With r²SCAN+rVV10, we obtain for C22H18CoN2O10 in P-1 a bulk modulus of 33 GPa.

With HSE06 hybrid DFT, we obtain for AuCrS2 in R-3m a computed band gap of 1.86 eV.

With r²SCAN+rVV10, we obtain for C11H8FNO in P-1 an electrons per atom (filled shells, N 2p) of 3.5, a band centre from the valence band top (filled shells, N 2p) of -6.07 eV, an electrons per atom (filled shells, F 2p) of 5.3 and a band centre from the valence band top (filled shells, F 2p) of -6.50 eV.

Calculations on Y4Ni3Ga in Pmm2 with r2SCAN meta-GGA yield a field gradient Vzz (Ga) of 6.51 ×10²¹ V/m², a field gradient's asymmetry (Ga) of 0.20, a quadrupole coupling size (Ga) of 26.9 MHz and a highest NQR line (Ga) of 13.5 MHz.

With r2SCAN meta-GGA, we obtain for WFeRuIr in Pmmm a sizes of spin moments (with spin-orbit coupling, Fe) of 2.63 μB.

With r²SCAN+rVV10, we obtain for C11H14O3 in P1 an energy above hull of 183 meV/atom, a cohesive energy of 4.75 eV/atom and a density of 1.42 g/cm³.

Calculations on YFe2Co2 in I4/mmm with r2SCAN meta-GGA yield a reflectance (450 nm) of 52 %, a reflectance (550 nm) of 58 %, a reflectance (633 nm) of 57 % and a reflectance (650 nm) of 57 %.

Calculations on Sc3Pt2Ga3 in P-62m with r2SCAN meta-GGA yield a quadrupole coupling size (Ga) of 26.8 MHz and a highest NQR line (Ga) of 13.8 MHz.

Calculations on nickel trifluoride in C2/m with r²SCAN+U+rVV10 yield a largest spin moment within a sphere of 0.94 μB.

Calculations on lanthanum yttrium oxide in Ibca with r²SCAN + SOC yield a r2SCAN gap with the coupling of 4.20 eV.

With r2SCAN meta-GGA, we obtain for chromium arsenide in P63/mmc a wavelength (dip in reflectance) of 620 nm and a reflectance (dip in reflectance) of 40 %.

With r2SCAN meta-GGA, we obtain for beta-potassium silanide a mean Bader basin volume (K) of 21.5 Å³, a mean Bader basin volume (Si) of 20.6 Å³ and a mean Bader basin volume (H) of 12.6 Å³.

Calculations on Y6CO2N2 in C2/m with r2SCAN meta-GGA yield a field gradient Vzz (C) of -0.69 ×10²¹ V/m², a field gradient's asymmetry (C) of 0.84, a field gradient Vzz (O) of 0.59 ×10²¹ V/m², a field gradient's asymmetry (O) of 0.17, a quadrupole coupling size (O) of 0.364 MHz and a highest NQR line (O) of 0.109 MHz.

Calculations on LiSrFeF6 in P21/c with r²SCAN+U yield a volume of 13.1 Å³/atom.

With r2SCAN meta-GGA, we obtain for ScTi2P in Cmcm a nearest neighbours (Ti–P) of 2.52 Å and a nearest neighbours (Sc–P) of 2.74 Å.

With r2SCAN meta-GGA, we obtain for Sc4SiC2S in P-6m2 a unscreened plasma energy of free electrons of 3.51 eV, a least unscreened plasma energy over polarisations of 0.08 eV, a lowest plasmon of 0.92 eV, an interband onset of 0.97 eV, a width of clear window above plasmon of 0.06 eV and a sunlight absorbed by an opaque piece of 55 %.